{"formula": "hexagonal LiF2H", "sg": "P63/mmc, no. 194", "case": "neutral lithium vacancy, 32-atom cell", "xc": "DFT (r2SCAN)", "average outward displacement of the defect's nearest neighbors [angstrom]": 0.114, "maximum host-atom displacement [angstrom]": 0.121}
{"formula": "trigonal TiSi3O8", "sg": "P3m1, no. 156", "xc": "hybrid DFT (HSE06)", "hole effective mass m_h* harmonically averaged over directions [m0]": 1.422}
{"formula": "trigonal Mo2PtC", "sg": "P-3m1, no. 164", "xc": "r²SCAN+SOC", "D(E) averaged from about 0.2 eV below to about 0.2 eV above E_F [states/eV per atom]": 0.715, "average Fermi velocity [10⁵ m/s]": 4.208}
{"formula": "monoclinic HfSn3S5Se3", "sg": "Pm, no. 6", "case": "lead dopant on a tin site (site 2 of 3), 1 in 9", "xc": "r²SCAN+D3(BJ)", "a-axis length [angstrom]": 8.832, "b lattice parameter [angstrom]": 3.724, "cell length c [angstrom]": 8.928, "mean distance between the dopant and its 6 nearest neighbours [angstrom]": 2.701, "lattice volume change on a per-atom basis [%]": 0.500}
{"formula": "LiFeHf2O6", "sg": "R3", "xc": "DFT (PBEsol)", "net magnetic moment μ [Bohr magnetons per atom]": 0.5}
{"formula": "tetragonal Hg2SiS4", "sg": "I-4, no. 82", "case": "gallium dopant on a mercury site (site 2 of 2), 1 in 10", "xc": "MVS", "calculated max. energy gap near E_F [eV]": 2.250, "calculated HOMO-LUMO gap [eV]": 0.000}
{"formula": "rhombohedral CsBr3 (cesium tribromide)", "sg": "R-3m, no. 166", "case": "(11-20) surface plane, 9.6 Å film", "xc": "hybrid DFT (HSE06)", "surface energy [J/m²]": 0.1}
{"formula": "zinc aluminate spinel", "sg": "Fd-3m, no. 227", "case": "tellurium dopant on a zinc site, 1 in 8", "xc": "DD-RSH-CAM", "calculated max. energy gap near E_F [eV]": 4.460, "calculated HOMO-LUMO gap [eV]": 4.460}
{"formula": "rhombohedral Pd6Ga8Al", "sg": "R-3, no. 148", "case": "neutral gallium vacancy (6-fold site), 30-atom cell, from the pure elements", "xc": "DFT (r2SCAN)", "E_form [eV]": 1.2}
{"formula": "Sr2Pd", "sg": "Pnma", "case": "(001) surface, 9.6 Å film", "xc": "DFT-LDA", "electron work function [eV]": 1.2}
{"formula": "monoclinic Cs2PbZn2S4(010) surface", "sg": "C2/m, no. 12", "case": "6.1 Å film", "xc": "hybrid DFT (HSE06)", "⟨d_NN⟩ [angstrom]": 2.550, "slab thickness between the outermost nuclei [angstrom]": 6.734, "shortest interatomic distance [angstrom]": 2.187}
{"formula": "monoclinic Hf2IrPd(001) surface", "sg": "C2/m, no. 12", "case": "13.3 Å film", "xc": "DFT (r2SCAN)", "D(E) averaged from about 0.2 eV below to about 0.2 eV above E_F [states/eV per atom]": 0.703}
{"formula": "hexagonal Au3Ag2In", "sg": "P-6m2, no. 187", "xc": "HSE12s", "D(E) averaged from about 0.2 eV below to about 0.2 eV above E_F [states/eV per atom]": 0.264}
{"formula": "tetragonal LaMnIn5", "sg": "P4/mmm, no. 123", "case": "cadmium dopant on an indium site (12-fold site), 1 in 20", "xc": "DFT (PBEsol)", "D(E) averaged from about 0.4 eV below to about 0.4 eV above E_F [states/eV per atom]": 0.606, "spin polarisation of the electronic states near the Fermi level [%]": -31.55, "total spin magnetic moment of the cell [μ_B]": 10.93, "largest single-site spin moment (m_max) [μ_B]": 3.094}
{"formula": "hexagonal Zr6SnBi2(10-10) surface", "sg": "P-62m, no. 189", "case": "20.0 Å film", "xc": "hybrid DFT (HSE06)", "electron work function [eV]": 3.6}
{"formula": "monoclinic Ba3Rh7B2", "sg": "C2/m, no. 12", "case": "neutral rhodium vacancy (6-fold site), 36-atom cell, from the pure elements", "xc": "rev-vdW-DF2", "remark": "doubtful: it includes the strain energy of another functional's geometry", "E_form [eV]": 1.2}